First-principles data

Formula, Symmetry, Case, Theory, Remark, Result, expt.
Pt₅Ni₃Si₈, Pm, "neutral V_Si defect (site 6 of 8), 32-atom supercell", HSE06 hybrid DFT, -, density of electronic states g(E) within roughly 0.4 eV on either side of the Fermi level 0.201 states/eV per atom, -
Co₂PdNi, P-6m2, "(11-20) face, slab thickness = 6.4 Å", DFT (PBEsol), -, calculated bandgap 0.00 eV, -
AlGa3P2As2, P-1, -, DFT-LDA, -, hole effective mass mh* harmonically averaged over directions 0.195 m_0, -
Ti3PtO, I4/mcm, "neutral O vacancy, 40-atom cell", BLYP, -, density of electronic states g(E) within roughly 0.4 eV on either side of the Fermi level 1.035 states/eV per atom, -
Cs₂LiSb, Cmcm, "(010) face, slab thickness = 13.1 Å", PET-OMat-S (machine-learned potential), -, surface energy σ 0.32 J m⁻², -
Hf2IrAl3, P63/mmc, "(10-10) surface, 4.5 Å film", N12, -, vacuum work function 3.51 eV, -
Y6PAs5, C2/m, "Sr substituting for Y (site 1 of 2), 1 in 18", DFT (PBEsol), -, energy of substitution 1.68 eV, -
Y₄HfC₄N, I4/m, -, PET-OMat-S (machine-learned potential), -, θD from elastic constants 478.0 K, -
Rh₂CuAl, Fm-3m, "(110) face, slab thickness = 4.2 Å", HSE06 hybrid DFT, -, vacuum work function 4.88 eV, -
ilmenite NiTiO₃, R-3, -, SCAN, not the ground state, maximum site-projected spin moment 1.657 Bohr magnetons, "ordered moment 2.25 μB (ilmenite, for Ni)"
SrZrCu₁₀, Pmmm, "neutral V_Cu defect (site 4 of 5), 24-atom supercell", HSE06 hybrid DFT, -, density of electronic states g(E) within roughly 0.4 eV on either side of the Fermi level 0.412 states/eV per atom, -
MnNi₃S₄, P-43m, "Se_S defect, 1 of 16 replaced", MS-PBEl, doubtful: it includes the strain energy of another functional's geometry, energy of substitution 0.21 eV, -
B20 NiSi, P213, -, HSE12, -, density of electronic states g(E) within roughly 0.4 eV on either side of the Fermi level 0.223 states/eV per atom, -
K₂Rb₂CdP₂, R3m, -, r2SCAN meta-GGA, -, crystallographic density Dx 2.613 g/cc; mean nearest-neighbour (NN) spacing 2.964 Å; length of lattice vector a 5.828 Å; length of lattice vector c 27.46 Å; average distance from Rb to its 9 nearest neighbors 3.699 Å; average distance from K to its 9 nearest neighbors 3.703 Å, -
Pt₆GaGe, I-42m, "neutral Ga_Ge defect, 32-atom supercell", r2SCAN meta-GGA, -, mean outward displacement of first-shell atoms from the defect site -0.001 Å; max. displacement of host atoms 0.035 Å, -
TiRuNiAl, F-43m, -, LAK, -, density of electronic states g(E) within roughly 0.4 eV on either side of the Fermi level 0.672 states/eV per atom, -
CaFe₂Ni₃, P6/mmm, "Hf_Ca defect, 1 of 6 replaced", DFT (PBEsol), doubtful, cell spin magnetic moment 40.24 Bohr magnetons, -
Ta4CuGa, I422, "Co substituting for Cu, 1 in 4", HSE06 hybrid DFT, -, density of electronic states g(E) within roughly 0.4 eV on either side of the Fermi level 0.535 states/eV per atom, -
ScZrPSe, R3m, "(11-20) face, slab thickness = 7.3 Å", v2-sregTM, -, density of electronic states g(E) within roughly 0.2 eV on either side of the Fermi level 0.629 states/eV per atom, -
ordered CdS₀.₅Se₀.₅, P-4m2, "Te_Se defect, 1 of 8 replaced", HSE06 hybrid DFT, -, calculated maximum bandgap in the neighbourhood of the Fermi energy 1.588 eV; calculated HOMO-LUMO gap 1.588 eV, -
La2S2Po, P-3m1, -, SOGGA, -, c13 40.75 GPa; c33 79.56 GPa; c44 34.93 GPa; Poisson's ratio (Hill) 0.315, -
K₂NaNbO₄, I-4, "(100) face, slab thickness = 5.7 Å", r2SCAN meta-GGA, doubtful: it includes the strain energy of another functional's geometry, surface energy σ 0.21 J m⁻², -
Ti₃RuZn₂, P4/mmm, -, WC, -, density of electronic states g(E) within roughly 0.2 eV on either side of the Fermi level 0.460 states/eV per atom, -
La₆IrCoPt₂, R3, -, r2SCAN+rVV10, -, density of electronic states g(E) within roughly 0.4 eV on either side of the Fermi level 0.757 states/eV per atom, -